hybrid DFT (HSE06) run on diamond-cubic germanium, Mo on a lattice site, charge-state-specific ground-state geometry finished: relaxation volume in charge state 0 = 4.8 Å3, rate of change of formation energy with (001) in-plane biaxial tensile strain at charge 0 = -28 meV/%, strain derivative of the defect formation energy under uniaxial tension along [110], charge state 0 = -14 meV/%
hybrid DFT (HSE06) run on rutile tin(IV) oxide, substitutional Hg on the Sn site, charge-state-specific ground-state geometry (remark: not checked against measurements) finished: relaxation volume in charge state 0 = 4.5 Å3
DFT (r2SCAN) run on TaN (tantalum(III) nitride) [P-62m], Ar in an interstitial position, energetically preferred site, Ar with 4 Ta and 6 N neighbors (remark: rough, from a coarse k-mesh) finished: defect relaxation volume = 16.9 Å3
hybrid DFT (HSE06) run on HfSiO4 (hafnium(IV) silicate) [I4_1/amd], Pd in an interstitial position, at the global minimum of its migration energy profile (remark: not checked against measurements) finished: charge-state +2 relaxation volume, Fermi level pinned to the valence band edge = 11.6 Å3, charge-state +2 relaxation volume, Fermi level pinned to the conduction band edge = 19.5 Å3
DD-r2SCAN run on hexagonal lanthanum sesquioxide [P-3m1], pair made of substitutional Y on the La site and substitutional Y on the La site, charge-state-specific ground-state geometry (remark: not checked against measurements) finished: relaxation volume in charge state 0 = -14.3 Å3, rate of change of formation energy with (001) in-plane biaxial tensile strain at charge 0 = 152 meV/%, strain derivative of the defect formation energy for uniaxial stress along [100] (tensile strain positive), charge state 0, minimum over defect orientations = 29 meV/%, dE_f/dε for uniaxial stress ∥ [100] (ε > 0 in tension, q = 0, max. over orientations) = 30 meV/%
DFT (r2SCAN) run on CoAl (cobalt monoaluminide) [Pm-3m], P in an interstitial position, energetically preferred site, P with 4 Co and 4 Al neighbors (remark: run without spin, though r2SCAN would give the crystal moments; rough, from a coarse k-mesh) finished: defect relaxation volume = 24.4 Å3
DFT (PBEsol) run on c-boron nitride, Pt in an interstitial position, at the global minimum of its migration energy profile (remark: not checked against measurements) finished: relaxation volume in charge state 0 = 23.7 Å3
hybrid DFT (HSE06) run on monoclinic ZrO2 [P21/c], F on O's site next to Y on Zr's site, in its lowest form at each charge (remark: not checked against measurements) finished: relaxation volume in charge state 0 = 6.3 Å3, rate of change of formation energy with (001) in-plane biaxial tensile strain at charge 0 = -96 meV/%, strain derivative of the defect formation energy under uniaxial tension along [100], charge state 0 = -41 meV/%
DD-r2SCAN run on cubic zinc monoselenide, substitutional Au on the Zn site, charge-state-specific ground-state geometry (remark: not checked against measurements) finished: charge-state -1 relaxation volume, Fermi level pinned to the valence band edge = 5.5 Å3, charge-state -1 relaxation volume, Fermi level pinned to the conduction band edge = -5.7 Å3, dE_f/dε_∥ ((001) biaxial strain, tension positive, charge state -1, EF = E_VBM) = -19 meV/%, dE^f/dε under [110] uniaxial tension, charge state -1, EF = EV = -10 meV/%
hybrid DFT (HSE06) run on rock-salt magnesium monoxide, substitutional Re on the Mg site, charge-state-specific ground-state geometry (remark: not checked against measurements) finished: relaxation volume in charge state 0 = 3.3 Å3
DD-r2SCAN run on monoclinic hafnium(IV) oxide, pair made of H in an interstitial position and substitutional S on the O site, charge-state-specific ground-state geometry (remark: not checked against measurements) finished: charge-state +1 relaxation volume, Fermi level pinned to the valence band edge = 3.1 Å3, charge-state +1 relaxation volume, Fermi level pinned to the conduction band edge = 4.4 Å3, dE_f/dε_∥ ((001) biaxial strain, tension positive, charge state +1, EF = E_VBM) = -305 meV/%, dE^f/dε under [100] uniaxial tension, charge state +1, EF = EV = 13 meV/%
hybrid DFT (HSE06) run on α-quartz silicon(IV) oxide, pair made of substitutional Sn on the Si site and substitutional B on the Si site, charge-state-specific ground-state geometry (remark: not checked against measurements) finished: relaxation volume in charge state 0 = -2.3 Å3